First-principles data

crystal & symmetry & functional & remark & hole mass (harmonic mean over directions) [m_e] \\
\hline
Cd2Be3O5 & I-4m2 & HSE06 & doubtful & 0.925 \\
C$_9$H$_{11}$ClN$_2$O & P$\bar{1}$ & SCAN+rVV10 & doubtful & 1.906 \\